Calculated properties

optB88-vdW//rev-vdW-DF2 predicts that vanadium pentachloride (space group P-1, no. 2) (remark: not checked against measurements; has imaginary modes) has a harmonic-phonon reaction free energy for formation from solid V and Cl2 gas (200 °C, 1 bar) of -0.921 eV atom⁻¹, a harmonic-phonon reaction free energy for formation from solid V and Cl2 gas (300 °C, 1 bar) of -0.858 eV atom⁻¹ and a harmonic-phonon reaction free energy for formation from solid V and Cl2 gas (400 °C, 1 bar) of -0.795 eV atom⁻¹.
optB88-vdW//rev-vdW-DF2 predicts that Al45V7 (space group C2/m, no. 12) (remark: not checked against measurements) has a temperature-dependent free energy of formation evaluated at 200 °C in the harmonic approximation of -0.147 eV atom⁻¹, a temperature-dependent free energy of formation evaluated at 300 °C in the harmonic approximation of -0.144 eV atom⁻¹ and a temperature-dependent free energy of formation evaluated at 400 °C in the harmonic approximation of -0.140 eV atom⁻¹.
r2SCAN+rVV10//rev-vdW-DF2 gives Cr3Si-type trimolybdenum silicide (remark: not checked against measurements) a temperature-dependent free energy of formation evaluated at 200 °C in the harmonic approximation of -0.339 eV atom⁻¹, a temperature-dependent free energy of formation evaluated at 300 °C in the harmonic approximation of -0.339 eV atom⁻¹ and a temperature-dependent free energy of formation evaluated at 400 °C in the harmonic approximation of -0.338 eV atom⁻¹.
optB88-vdW//rev-vdW-DF2 predicts that Zr2P (space group Cmmm, no. 65) (remark: not checked against measurements) has a formation free energy at 200 °C with harmonic phonons, referenced to solid Zr and black phosphorus of -1.078 eV atom⁻¹, a formation free energy at 300 °C with harmonic phonons, referenced to solid Zr and black phosphorus of -1.072 eV atom⁻¹ and a formation free energy at 400 °C with harmonic phonons, referenced to solid Zr and black phosphorus of -1.067 eV atom⁻¹.
rev-vdW-DF2 predicts that vanadium(III) chloride (space group R-3, no. 148) (remark: not checked against measurements; has imaginary modes; open d shells are described poorly without a U) has a harmonic-phonon reaction free energy for formation from solid V and Cl2 gas (200 °C, 1 bar) of -1.115 eV atom⁻¹, a harmonic-phonon reaction free energy for formation from solid V and Cl2 gas (300 °C, 1 bar) of -1.056 eV atom⁻¹ and a harmonic-phonon reaction free energy for formation from solid V and Cl2 gas (400 °C, 1 bar) of -0.998 eV atom⁻¹.
r2SCAN+rVV10//rev-vdW-DF2 gives Nb2Al (space group P42/mnm) (remark: not checked against measurements) a temperature-dependent free energy of formation evaluated at 200 °C in the harmonic approximation of -0.318 eV atom⁻¹, a temperature-dependent free energy of formation evaluated at 300 °C in the harmonic approximation of -0.313 eV atom⁻¹ and a temperature-dependent free energy of formation evaluated at 400 °C in the harmonic approximation of -0.307 eV atom⁻¹.
rev-vdW-DF2 gives C15 Zn2Hf (remark: not checked against measurements) a temperature-dependent free energy of formation evaluated at 200 °C in the harmonic approximation of -0.193 eV atom⁻¹, a temperature-dependent free energy of formation evaluated at 300 °C in the harmonic approximation of -0.188 eV atom⁻¹ and a temperature-dependent free energy of formation evaluated at 400 °C in the harmonic approximation of -0.184 eV atom⁻¹.
optB88-vdW//rev-vdW-DF2 predicts that tungsten diiodide (space group Cmce, no. 64) (remark: not checked against measurements) has a harmonic-phonon reaction free energy for formation from solid W and I2 gas (200 °C, 1 bar) of -0.208 eV atom⁻¹, a harmonic-phonon reaction free energy for formation from solid W and I2 gas (300 °C, 1 bar) of -0.154 eV atom⁻¹ and a harmonic-phonon reaction free energy for formation from solid W and I2 gas (400 °C, 1 bar) of -0.101 eV atom⁻¹.
RPBE//rev-vdW-DF2 predicts that B2 RuAl (space group Pm-3m) (remark: not checked against measurements) has a temperature-dependent free energy of formation evaluated at 200 °C in the harmonic approximation of -0.620 eV atom⁻¹, a temperature-dependent free energy of formation evaluated at 300 °C in the harmonic approximation of -0.617 eV atom⁻¹ and a temperature-dependent free energy of formation evaluated at 400 °C in the harmonic approximation of -0.614 eV atom⁻¹.
optB88-vdW//rev-vdW-DF2 gives ZrZn22 (space group Fd-3m) (remark: not checked against measurements) a temperature-dependent free energy of formation evaluated at 200 °C in the harmonic approximation of -0.058 eV atom⁻¹, a temperature-dependent free energy of formation evaluated at 300 °C in the harmonic approximation of -0.058 eV atom⁻¹ and a temperature-dependent free energy of formation evaluated at 400 °C in the harmonic approximation of -0.057 eV atom⁻¹.
rev-vdW-DF2 predicts that Al4Cu9 (space group P-43m, no. 215) (remark: not checked against measurements) has a temperature-dependent free energy of formation evaluated at 200 °C in the harmonic approximation of -0.214 eV atom⁻¹, a temperature-dependent free energy of formation evaluated at 300 °C in the harmonic approximation of -0.214 eV atom⁻¹ and a temperature-dependent free energy of formation evaluated at 400 °C in the harmonic approximation of -0.215 eV atom⁻¹.
optB88-vdW//rev-vdW-DF2 predicts that Al5Mo (space group P6322, no. 182) (remark: not checked against measurements) has a temperature-dependent free energy of formation evaluated at 200 °C in the harmonic approximation of -0.211 eV atom⁻¹, a temperature-dependent free energy of formation evaluated at 300 °C in the harmonic approximation of -0.206 eV atom⁻¹ and a temperature-dependent free energy of formation evaluated at 400 °C in the harmonic approximation of -0.201 eV atom⁻¹.
RPBE//rev-vdW-DF2 gives Cu2O (space group Pn-3m) (remark: not checked against measurements) a harmonic-phonon reaction free energy for formation from solid Cu and O2 gas (200 °C, 1 bar) of -0.207 eV atom⁻¹, a harmonic-phonon reaction free energy for formation from solid Cu and O2 gas (300 °C, 1 bar) of -0.183 eV atom⁻¹ and a harmonic-phonon reaction free energy for formation from solid Cu and O2 gas (400 °C, 1 bar) of -0.159 eV atom⁻¹.
RPBE//rev-vdW-DF2 gives iridium(III) iodide (space group Fddd, no. 70) (remark: not checked against measurements) a harmonic-phonon reaction free energy for formation from solid Ir and I2 gas (200 °C, 1 bar) of 0.206 eV atom⁻¹, a harmonic-phonon reaction free energy for formation from solid Ir and I2 gas (300 °C, 1 bar) of 0.268 eV atom⁻¹ and a harmonic-phonon reaction free energy for formation from solid Ir and I2 gas (400 °C, 1 bar) of 0.330 eV atom⁻¹.
RPBE//rev-vdW-DF2 predicts that RuI3 (space group Pmmn) (remark: not checked against measurements) has a harmonic-phonon reaction free energy for formation from solid Ru and I2 gas (200 °C, 1 bar) of 0.250 eV atom⁻¹, a harmonic-phonon reaction free energy for formation from solid Ru and I2 gas (300 °C, 1 bar) of 0.310 eV atom⁻¹ and a harmonic-phonon reaction free energy for formation from solid Ru and I2 gas (400 °C, 1 bar) of 0.368 eV atom⁻¹.
optB88-vdW//rev-vdW-DF2 predicts that gamma-titanium monohydride (space group P42/mmc, no. 131) (remark: not checked against measurements) has a harmonic-phonon reaction free energy for formation from solid Ti and H2 gas (200 °C, 1 bar) of -0.191 eV atom⁻¹, a harmonic-phonon reaction free energy for formation from solid Ti and H2 gas (300 °C, 1 bar) of -0.155 eV atom⁻¹ and a harmonic-phonon reaction free energy for formation from solid Ti and H2 gas (400 °C, 1 bar) of -0.118 eV atom⁻¹.